{"formula": "ordered Hf₀.₅Zr₀.₅GeO₄", "sg": "I-4m2", "xc": "r2SCAN meta-GGA", "atomic volume [A^3/atom]": 11.7}
{"formula": "Li5NCl2", "sg": "R-3m", "xc": "rSCAN", "calculated bandgap energy [eV]": 2.52}
{"formula": "RbKBrI", "sg": "P4/mmm", "case": "+3.6% biaxial strain in the (001) plane, other dimensions held", "xc": "GW (G0W0 from PBE)", "calculated direct band gap [eV]": 6.105}
{"formula": "Ba₂Cr₃MgO₉", "sg": "Fmm2", "xc": "PBE+U", "magnetic moment [μB per atom]": 0.40}
{"formula": "rhombohedral Sb2Se3", "sg": "R-3m", "xc": "DFT-LDA", "C44 [GPa]": 37.84, "Voigt-Reuss-Hill Poisson ratio ν_VRH": 0.249}
{"formula": "Ba₃Mn₂O₉Rh", "sg": "R3m", "xc": "rSCAN", "largest atomic spin magnetic moment [Bohr magnetons]": 2.700}
{"formula": "AlBiLa₂O₆", "sg": "P4/mmm", "xc": "DFT (PBEsol)", "remark": "doubtful", "mean density of states in a window of roughly ±0.2 eV centred on E_F [states/eV per atom]": 0.349}
{"formula": "BrPbS₂Sb", "sg": "C2/m", "xc": "SevenNet-l3i5 (machine-learned potential)", "atomic volume [A^3/atom]": 29.6}